Computed values

Cd3In2Si2P4S4 [P-4] | r²SCAN | formation energy: -0.53 eV/atom
Chevrel phase CaMo$_{6}$S$_{8}$ | r²SCAN | formation energy: -1.03 eV/atom
rhombohedral Y$_{2}$InTe$_{4}$ (yttrium indium telluride) [R3m], no spin | vdW-DF3-opt2 | formation energy: -1.01 eV/atom
CuZnAlWN4 [I-4] | HSE | formation energy: -0.45 eV/atom
CsLu4Ga3Sn2O15 [P3] | r2SCANh | formation energy: -2.68 eV/atom
hexagonal intermetallic BaPb$_{2}$ [P6$_{3}$/mmc] | r²SCAN | formation energy: -0.61 eV/atom
tetragonal ordered Na$_{0.5}$Li$_{1.5}$CuSn [P$\bar{4}$m2] | r²SCAN | formation energy: -0.24 eV/atom
YTe3 [P21/m] | r2SCAN+rVV10 | formation energy: -0.95 eV/atom